First-principles data

r2SCAN+rVV10 with independent particles and r2SCAN+rVV10's gap, at long wavelengths gives Ba2BiBr in R-3m (gap: own, wavelength: 2000, thickness: 500) a long-wavelength refractive index (IPA) of 2.74 and a long-wavelength birefringence in the independent-particle approximation of 0.031.
r2SCAN with independent particles and HSE06's gap, at long wavelengths gives LaCuCdP2 in P3m1 (gap: HSE06, wavelength: 589, thickness: 500) a long-wavelength refractive index (IPA) of 3.55 and a long-wavelength birefringence in the independent-particle approximation of 0.011.